{"compound": "2H-MoTe2", "system": "Ru_i center", "method": "DD-RSH-CAM", "d_NN(Ru–Mo) at q = +1 [Å]": 2.59, "d_NN(Ru–Te) at q = 0 [Å]": 2.59, "d_NN(Ru–Mo) at q = -1 [Å]": 2.41}